First-principles data

At the r2SCAN+rVV10 level, monoclinic (P21/c) ZrO2 with Ti on 6.25% of the cation sites (clamped to the polar phase's (001) plane at +3% biaxial strain, in its own lowest orientation, one quasi-random Zr30Ti2O64 cell) shows a Ti effective coordination number of 5.1, an average bond distance of Ti to its bonded neighbors of 1.983 Å, a Zr effective coordination number of 6.6, an average bond distance of Zr to its bonded neighbors of 2.143 Å, an O effective coordination number of 3.3 and an average bond distance of O to its bonded neighbors of 2.135 Å.